Simulation summary

The reaction Si-O + CH3OH → Si-OCH3 + H-O of one molecule with one Si-O bond in SiO₂ with an amorphous structure (single typical site: bond length 1.62 Å, Si under attack with 4 O neighbors, departing O with 2 Si neighbors and a bond angle of 142°) was studied in transition-state theory on r2SCAN+rVV10 (remark: not checked against measurements; a learned potential made the glass; no tunnelling or back reaction), where its log10 of the prefactor in s⁻¹ (including the zero-point term, 25 °C) equals 13.5, its log10 of the rate constant in s⁻¹ (once the molecule is beside the bond, 400 °C) equals -1.3, its log10 of the rate per bond in s⁻¹ (in equilibrium with the gas at 1 bar, 400 °C) equals -5.6, its log10 of the prefactor in s⁻¹ (including the zero-point term, 400 °C) equals 12.5, its log10 of the rate constant in s⁻¹ (once the molecule is beside the bond, 900 °C) equals 4.3 and its log10 of the rate per bond in s⁻¹ (in equilibrium with the gas at 1 bar, 900 °C) equals -1.4.

Within HSE06 on r2SCAN geometries, an O atom (bonded to 3 In and 1 Ga; 3.01 Å from the defect) at an O vacancy holding one H (charge -1; as H on metal; the missing O was bonded to 2 In and 1 Ga; nearest metals Zn at 1.5 Å, In at 1.9 Å, Zn at 2.1 Å, Zn at 2.6 Å and Ga at 3.0 Å) in amorphous InGaZnO4 (cooled at 270 K/ps) (remark: such values missed their lab check; a learned potential made the glass; metals trap two of the electrons, and in HSE06 such forms are almost never as stable as charge +1; includes a lasting rearrangement of the glass) is found to have a quadrupole coupling C_Q of ¹⁷O of 2.15 MHz.

A substitutional beryllium atom in Si-I (net spin moment: 1 μB for charge -1, 0 μB for charge -2) was studied in HISS (remark: such values missed their lab check), where its relaxation energy (charge -1, from the geometry of charge -2) equals 0.19 eV, its Huang Rhys factor (charge -1, from the geometry of charge -2) equals 6.1, its effective phonon energy (charge -1, along the -1/-2 configuration coordinate) equals 31 meV, its relaxation energy (charge -2, from the geometry of charge -1) equals 0.26 eV, its Huang Rhys factor (charge -2, from the geometry of charge -1) equals 6.3 and its effective phonon energy (charge -2, along the -1/-2 configuration coordinate) equals 42 meV.

the hydrolysis of the Si-Si bond in Si(SiH₃)₂(OH)-SiH₃ (a cluster model of silicon) in aqueous solution (no further explicit waters, etchant at 1 mol/L, direct path with no adduct) was studied in ωB97M-V/SMD//B3LYP-D4 (remark: this method missed its lab check), where its gas-phase electronic part of the Gibbs energy barrier at 25 °C equals 143.7 kJ/mol, its continuum solvation part of the Gibbs energy barrier at 25 °C equals -28.5 kJ/mol, its zero-point part of the Gibbs energy barrier at 25 °C equals 4.6 kJ/mol, its thermal enthalpy part of the Gibbs energy barrier at 25 °C equals -3.3 kJ/mol and its entropic (-TΔS) part of the Gibbs energy barrier at 25 °C equals 29.8 kJ/mol.

Within DFT (r2SCAN), a silicon-for-hafnium substitution adjacent to nitrogen at an interstitial site in m-HfO₂ (minimum-energy configuration at every charge state) (remark: not checked against measurements) is found to have a transition level above valence band (+1/-1) of 1.82 eV, a pressure coefficient of the transition level's height above the valence band (+1/-1) of 15 meV/GPa and a pressure coefficient of the transition level's depth below the conduction band (+1/-1) of -10 meV/GPa.

chlorine at the Σ19 (116)[11̄0] symmetric tilt boundary of body-centered cubic Mo (areal solute density 1/0.61 nm⁻²) was studied in RPBE (remark: only its sign in r2SCAN was checked against measurements), where its Rice-Wang change in the work of separation per solute atom (negative if embrittling) (solute at its most stable site on either fracture surface) equals -3.42 eV.

Within ωB97X-D3(BJ), the prereaction complex for HfCl₄(g) + Si(NH₂)(OSiH₃)₃(g) → Hf(NH₂)Cl₃(g) + SiCl(OSiH₃)₃(g) (singlet; second reactant: a molecular model of an amino group on oxide; surface modeled: silicon oxynitride) is found to have an entropy at 298 K and 1 bar relative to the separated reactants of -229.2 J/(mol K), a Hf-O distance (additional bond between the two reactants) of 2.33 Å, a Hf-O Mayer bond order (additional bond between the two reactants) of 0.27 and a total Hirshfeld charge on the first reactant's atoms of -0.28 e.

Ru(dmpd) adsorbed on Ru(10-15) (dmpd: 2,4-dimethylpentadienyl) was studied in RPBE//rev-vdW-DF2 (remark: the same calculation in rev-vdW-DF2 missed its lab check), where its formation energy (against Ru(s), CH4(g) and H2(g)) equals 6.37 eV.